Calculated properties

Q: What does r²SCAN give for Ca2Au4Al3Ge in P-4m2?
A: The atomic volume is 20.2 Å³/atom.

Task: estimate the r²SCAN result for Rb6Pd2O5 in Cm.
Answer: E_hull 123 meV/atom, cohesive energy of the solid 3.05 eV per atom and density ρ 4.52 g/cm³

Q: What does r2SCAN+rVV10 shifted to the HSE06 gap give for Pa2BrCl8 in C2/m?
A: The n(589 nm) at 25° from c is 1.50, the n (λ = 589 nm, E at 16° to a) is 1.86 and the refractive index n along [010] at λ = 589 nm is 1.97.

Task: estimate the r2SCAN+rVV10 result for Bi3AsS3 in P2_1/m.
Answer: mean Bader basin volume V_Bader of Bi 24.0 Å3, mean Bader basin volume V_Bader of As 27.5 Å3 and mean Bader basin volume V_Bader of S 29.8 Å3